With PBEsol on r2SCAN+rVV10 geometries, we obtain for a free-standing (111) film of 2 cation layers cut from polar orthorhombic (Pca21) HfO2 (polar axis c, with 4 × (O replaced by 2 F) on each face per 45 Å² cell) (remark: not checked against measurements; includes the effect of the field from its faces' net charge; it may have no barrier to the lower form; only metastable) a slab excess energy over the bulk crystal and isolated HF and H2O at 0 K, divided by the combined area of both faces of -0.616 J m-2, an energy above the monoclinic bulk (space group P21/c), with HF and H2O referenced to the free molecules at 0 K of -372.0 meV per cation and a reaction energy relative to the bare film per O replaced by 2 F, consuming HF and releasing H2O (negative if favorable) of -1.332 eV.